When monoclinic ordered Sn₀.₇₅Ge₀.₂₅S (Pm, monoclinic) is calculated with DFT (r2SCAN), the index of refraction (polarization at polar angle 79° from z, azimuth 180° from x) is 3.341, the index of refraction (polarization at polar angle 11° from z, azimuth 0° from x) is 3.528 and the nb is 3.602.

When 3R-AgInO₂ is calculated with DFT (r2SCAN), the relative change in cell parameter a (%) for a relative volume change of 1% is 0.43 and the axial strain εc (%) at a volume strain of 1% is 0.15.